DFT results

Ni adatom on Ni/Si-terminated fluorite NiSi2(110), ideal cut | PBEsol (remark: not checked against measurements; which defect holds an off-stoichiometry is unsure; this ideal face wouldn't be stable in equilibrium) | effective formation energy with chemical potentials set by the stoichiometric bulk crystal at 300 °C: 0.97 eV
aluminum vacancy on the aluminum-terminated (100) face of RuAl in the CsCl structure, ideal cut, lowest-energy termination | RPBE (remark: not checked against measurements; uses lower magnetic states in which it wasn't relaxed) | effective formation energy with chemical potentials set by the stoichiometric bulk crystal at 300 °C: 1.15 eV
aluminum vacancy on the aluminum/copper-terminated (20-1) face of CuAl in the C2/m structure, top atoms shifted to the lowest form found in the cut's own cell, cell with β = 125° | PBEsol (remark: not checked against measurements; its lowest form is Cu vacancy plus Cu on Al's site; this form of the face wouldn't be stable in equilibrium) | effective formation energy with chemical potentials set by the stoichiometric bulk crystal at 300 °C: 0.22 eV
the Al adatom on Al/Lu-terminated L12 Al3Lu(111), ideal cut | r²SCAN (remark: not checked against measurements; this ideal face wouldn't be stable in equilibrium) | effective formation energy with chemical potentials set by the stoichiometric bulk crystal at 300 °C: -0.16 eV
PdSi (No. 62), complex of one Si atom on an Pd site and one Pd vacancy | r²SCAN (remark: this method missed its lab check on diffusion in compounds) | effective E$_f$ of the defect in stoichiometric material at 300 °C: 2.06 eV
vacancy left by a missing Lu atom in the Lu-terminated (100) surface of C15 Al$_2$Lu, ideal cut, lowest-energy termination | PBEsol (remark: not checked against measurements; this ideal face wouldn't be stable in equilibrium) | effective formation energy with chemical potentials set by the stoichiometric bulk crystal at 300 °C: -0.05 eV
Si adatom on Ru/Si-terminated Pnma Ru2Si(010), ideal cut | PBEsol (remark: not checked against measurements; this ideal face wouldn't be stable in equilibrium) | effective formation energy with chemical potentials set by the stoichiometric bulk crystal at 300 °C: -0.07 eV
Sc monovacancy on the Si termination of CrB-type ScSi(110), ideal cut, lowest-energy termination | PBEsol (remark: not checked against measurements; its lowest form is 2 × Si vacancy plus Sc vacancy plus 2 × Si adatom; a lower form of the defect may exist; this ideal face wouldn't be stable in equilibrium) | effective formation energy with chemical potentials set by the stoichiometric bulk crystal at 300 °C: 1.07 eV